DFT results

At the r2SCAN molecular dynamics level, one impact of a neutral 25 eV Ar atom on Si(111):Cl (1 Cl on each outermost Si) (along the normal, straight-in line passing 1.72 Å from Cl (z = +2.1 Å) and 1.72 Å from Si (z = 0), z from the top, slab at 0 K, depth convention positive below the host's highest atom) (remark: one trajectory, not a mean) shows a r(projectile–nearest atom) at t = 40.6 fs of 2.28 Å, a r(projectile–nearest atom) at t = 49.3 fs of 1.74 Å, a r(projectile–nearest atom) at t = 53.8 fs of 1.68 Å, a r(projectile–nearest atom) at t = 77.1 fs of 2.55 Å, a r(projectile–nearest atom) at t = 120.6 fs of 2.96 Å and a r(projectile–nearest atom) at t = 174.6 fs of 3.43 Å.
According to r2SCAN molecular dynamics, one impact of a neutral 25 eV Kr atom on clean TiN(100) surface (impinging along the normal, 0.1 Å from the highest Ti atom, its line 0.10 Å from an Ti 0.2 Å down and 0.10 Å from an N 2.2 Å down, 0 K slab, depth counted downward from the host's highest atom, negative above it) (remark: one trajectory, not a mean) has a r(projectile–nearest atom) at t = 1.3 fs of 4.38 Å, a r(projectile–nearest atom) at t = 9.8 fs of 3.73 Å, a r(projectile–nearest atom) at t = 18.4 fs of 3.08 Å, a r(projectile–nearest atom) at t = 27 fs of 2.43 Å, a r(projectile–nearest atom) at t = 36.1 fs of 1.84 Å and a r(projectile–nearest atom) at t = 40.5 fs of 1.72 Å.
According to r2SCAN molecular dynamics, one impact of a neutral 25 eV Ar atom on β-Si$_3$N$_4$(0001) carrying 6.0 NH$_2$ and 6.0 NH per nm² and 5.3 nm⁻² of added HCl (incident along the normal, on a line that passes 1.56 Å from Cl 2.5 Å above the top and 0.60 Å from H 0.7 Å above the top, slab at 0 K, depths below the host's highest atom, negative above it) (remark: one trajectory, not a mean) has a r(projectile–nearest atom) at t = 39 fs of 2.03 Å, a r(projectile–nearest atom) at t = 46 fs of 1.84 Å, a r(projectile–nearest atom) at t = 71 fs of 1.97 Å, a r(projectile–nearest atom) at t = 72.4 fs of 2.01 Å, a r(projectile–nearest atom) at t = 206.8 fs of 2.46 Å and a r(projectile–nearest atom) at t = 329 fs of 3.72 Å.
At the r2SCAN molecular dynamics level, one impact of a neutral 50 eV Ar atom on clean MgO(100) surface (incident along the normal, aimed at a point 0.1 Å from the middle of the widest gap between the top atoms, on a line that passes 1.40 Å from O at the top and 1.45 Å from Mg at the top, slab at 0 K, depths below the host's highest atom, negative above it) (remark: one trajectory, not a mean) shows a r(projectile–nearest atom) at t = 0.8 fs of 4.02 Å, a r(projectile–nearest atom) at t = 5 fs of 3.42 Å, a r(projectile–nearest atom) at t = 9.2 fs of 2.84 Å, a r(projectile–nearest atom) at t = 13.4 fs of 2.31 Å, a r(projectile–nearest atom) at t = 17.8 fs of 1.88 Å and a r(projectile–nearest atom) at t = 21.8 fs of 1.69 Å.